Calculated properties

r2SCAN+rVV10 predicts that Hf₃SSe₃Te₂ [P3m1] (remark: without LO-TO splitting) has a highest optical phonon frequency at Γ of 291 cm⁻¹. PET-OMat-S (machine-learned potential) predicts that Ba5SSe4 [Immm] (remark: without LO-TO splitting) has a highest optical phonon frequency at Γ of 187 cm⁻¹.